First-principles data

## TiRh5 (Cmmm, no. 65)
MACE-MPA-0 (machine-learned potential) results
average volume per atom: 14.2 Å³ per atom